At the DFT (PBEsol) level, BaIn2 (Imma) shows a Debye temperature derived from elastic moduli of 206.2 K. At the HSE06+D3(BJ) level, C4H4Cl2HgN2 (C2/c) shows a Debye temperature derived from elastic moduli of 162.1 K. At the DFT (r2SCAN) level, As2O3 (P-421c) shows a Debye temperature derived from elastic moduli of 215.1 K. When As2O3 (phase not stated) is measured, the Debye temperature is 140 K (measured at about half the Debye temperature). At the DFT (PBEsol) level, LiGaS2 (I-42d) shows a Debye temperature derived from elastic moduli of 331.5 K. According to PET-MAD-S 1.6 (machine-learned potential), Ti2Si2MoC5 (P3m1) (ordering with P3m1 symmetry, 12% of pairs unlike) has a Debye temperature derived from elastic moduli of 650.6 K. At the DFT (PBEsol) level, BaPbHf2O6 (Pmm2) shows a Debye temperature derived from elastic moduli of 413.3 K. According to DFT (r2SCAN), Be8Ta3Ti (Fmmm) has a Debye temperature derived from elastic moduli of 623.8 K. At the DFT (PBEsol) level, Na2CdSiSe3Te (Cm) (at 0.5 GPa) shows a Debye temperature derived from elastic moduli of 167.7 K. At the DFT (r2SCAN) level, FePd7 (Fm-3m) shows a Debye temperature derived from elastic moduli of 323.1 K. According to DFT (r2SCAN), K2InGaSb2 (Cm) has a Debye temperature derived from elastic moduli of 155.9 K. According to WC, ordered Li3As0.5Sb0.5 (P-6m2) has a Debye temperature derived from elastic moduli of 395.4 K. At the PET-OMAD-S (machine-learned potential) level, GaAlBP3 (Cm) shows a Debye temperature derived from elastic moduli of 546.2 K. At the DFT (LDA) level, ordered Hg0.5Zn0.5S (P63mc) shows a Debye temperature derived from elastic moduli of 232.2 K. According to DFT (PBEsol), ZnH2 (Pbcn) has a Debye temperature derived from elastic moduli of 448.6 K. At the DFT (r2SCAN) level, MgSnN2 (Cm) shows a Debye temperature derived from elastic moduli of 490.3 K. According to DFT (r2SCAN), NaAlTe2 (P-3m1) has a Debye temperature derived from elastic moduli of 240.3 K. According to DFT (PBEsol), CdZnSnO4 (Pmma) has a Debye temperature derived from elastic moduli of 392.3 K. According to DFT (r2SCAN), GaSnO3 (P-31m) has a Debye temperature derived from elastic moduli of 380.0 K. According to DFT (r2SCAN), Y2PdZn (P4/mmm) has a Debye temperature derived from elastic moduli of 271.7 K. According to DFT (PBEsol), Nb3Ta2W3 (Immm) has a Debye temperature derived from elastic moduli of 283.7 K. At the optB88-vdW level, Cu2NiSn (P4/mmm) shows a Debye temperature derived from elastic moduli of 299.0 K. At the BEEF-vdW level, HfGeO4 (Cmmm) shows a Debye temperature derived from elastic moduli of 559.1 K. According to DFT (PBEsol), Sc5Pb4 (C2/m) has a Debye temperature derived from elastic moduli of 235.1 K. At the DFT (r2SCAN) level, tetragonal zircon BiVO4 (I41/amd) shows a Debye temperature derived from elastic moduli of 339.1 K. At the DFT (PBEsol) level, Pd6Pt (C2/m) (on the lattice of Rh6Pt) shows a Debye temperature derived from elastic moduli of 322.9 K. At the hybrid DFT (HSE06) level, InAlB2N4 (I-42m) shows a Debye temperature derived from elastic moduli of 869.8 K. According to DFT (PBEsol), KCN (Pmmn) has a Debye temperature derived from elastic moduli of 227.8 K. In the lab, KCN (NaCl type, Fm-3m) shows a Debye temperature of 123 K (from elastic constants). At the HSEsol level, RhPt5 (Cmmm) shows a Debye temperature derived from elastic moduli of 188.4 K. According to DFT (LDA), MoNi3Cu4 (P-4m2) has a Debye temperature derived from elastic moduli of 372.6 K. According to DFT (r2SCAN), ZnTiGa2 (P4/mmm) (cell parameters taken from MgTiGa2) has a Debye temperature derived from elastic moduli of 371.4 K. According to DFT (r2SCAN), KHBr2 (R-3m) has a Debye temperature derived from elastic moduli of 74.17 K. According to WC, MgTiBr6 (R-3) has a Debye temperature derived from elastic moduli of 230.4 K.